Computed values

| compound | symmetry | system | method | remark | result |
|---|---|---|---|---|---|
| baddeleyite-type HfO2 | - | native Hf interstitial, charge +2, atom: Hf with 7 O at 2.05 to 2.26 Å, 4.2 Å from the defect | r2SCAN | - | net Bader charge on Hf in the ground state 2.66 e; shift in the QTAIM atomic charge of Hf from its value in the defect-free crystal 0.01 e |
| α-cristobalite SiO2(101) slab with single (Q3) silanols at a coverage of 4.9 nm⁻² | - | Hf atom (in C8H23HfN4; bonded to 4 N, and to 2 O of the surface) of the adsorbed product of the step O-Hf(NEtMe)3* + Me2NNH2 → O-Hf(NEtMe)2(NHNMe2)* + HNEtMe (earlier: Hf(NEtMe)4 binds at O-H and loses NEtMe as HNEtMe), coverage 0.61 per nm² | r2SCAN on r2SCAN+rVV10 geometries | the product may have lower forms | net Bader charge of the hafnium atom in the ground state 2.45 e; Bader charge on Hf in the core-hole state, including the charge of the hole 2.48 e; number of electrons gained by the adsorbate on core-hole formation from Bader analysis, which overestimates the charge transfer 0.21 |
| Ir | Fm-3m | Hf on Ir's site at the intrinsic stacking fault on (111) | r2SCAN | - | QTAIM charge of Hf in the site adjacent to the fault plane 1.84 e; dNN(Hf), site closest to fault plane 2.734 Å; net atomic charge of Hf from Bader analysis, far from the fault 1.84 e; shortest interatomic distance to Hf at a site far from the fault 2.733 Å; relaxation volume at a bulk-like site far from the fault plane 4.6 Å3 |
| monoclinic HfO2(010) between TiN(001) electrodes with 3.7 more O per nm² | - | Hf atom (bonded to 6 O at 1.98 to 2.40 Å; 3.4 Å into the monoclinic HfO2(010) from the electrode's outer plane) in a stack | r2SCAN | one small model of the interface | ground-state net Bader charge on the hafnium atom 2.67 e; electron gain on the core-hole atom in bands within about 1 eV of the Fermi level 0.30 |